DFT results

Q: What does LDA+SOC give for Ti₂Cd (space group I4/mmm) (in the Ti₂Zn lattice)?
A: The average DOS within approximately ±0.2 eV of the Fermi level is 1.070 states/eV per atom and the ⟨vF⟩ is 2.512 10⁵ m/s.

Q: What does r²SCAN+rVV10 give for CaAuPdGe₂ (space group I4̄m2)?
A: The average DOS within approximately ±0.2 eV of the Fermi level is 0.417 states/eV per atom.

Task: estimate the r²SCAN result for WPt₃In₂ (space group P4/mmm).
Answer: average DOS within approximately ±0.2 eV of the Fermi level 0.545 states/eV per atom

Q: What does vdW-DF-cx give for Mg₄IrCu (space group I422)?
A: The average DOS within approximately ±0.2 eV of the Fermi level is 0.227 states/eV per atom.

Q: What does r²SCAN give for RhPdZnAl (space group P4mm) (12 GPa)?
A: The average DOS within approximately ±0.2 eV of the Fermi level is 0.264 states/eV per atom and the ⟨vF⟩ is 6.644 10⁵ m/s.

Task: estimate the MS2 result for rock-salt ScSe (space group Fm-3m).
Answer: average DOS within approximately ±0.2 eV of the Fermi level 0.582 states/eV per atom and ⟨vF⟩ 6.892 10⁵ m/s

Q: What does r²SCAN give for ZrAuAl (space group P6₃/mmc) ([112̄0] axis strained uniaxially by +3%)?
A: The average DOS within approximately ±0.2 eV of the Fermi level is 0.832 states/eV per atom, the total energy per atom referenced to zero strain is 8.674 meV atom⁻¹ and the uniaxial stress σ (positive in tension) is 3.645 GPa.

Task: estimate the r²SCAN+D3(BJ)-ATM result for HfIrCu (space group Cmcm).
Answer: average DOS within approximately ±0.2 eV of the Fermi level 0.558 states/eV per atom